First-principles data

formula, space group, case, theory, result
zirconium diantimonide (ZrSb2), Pnma, (101) face, RPBE, adsorption energy of H by RPBE -0.49 eV; adsorption energy of CH3 by RPBE 0.40 eV; adsorption energy of H less that of CH3 by RPBE -0.89 eV
LuNi2Si2 (103) surface, I4/mmm, -, RPBE, adsorption energy of H by RPBE -0.24 eV; adsorption energy of N by RPBE -0.75 eV; adsorption energy of H less that of N by RPBE 0.51 eV
palladium diphosphide (PdP2), C2/c, (100) face, RPBE, adsorption energy of H by RPBE -0.75 eV
ThRhSi3 (100) surface, I4mm, -, RPBE, adsorption energy of H by RPBE 0.10 eV; adsorption energy of CH3 by RPBE 0.54 eV; adsorption energy of H less that of CH3 by RPBE -0.43 eV
NdRh4Ga4, P4/nmm, (001) surface, RPBE, adsorption energy of H by RPBE -0.63 eV; adsorption energy of CH3 by RPBE 0.28 eV; adsorption energy of H less that of CH3 by RPBE -0.91 eV
Mg4Rh3PtGa, Amm2, (001) surface, RPBE, adsorption energy of H by RPBE -0.25 eV; adsorption energy of CO by RPBE -0.48 eV; adsorption energy of H less that of CO by RPBE 0.22 eV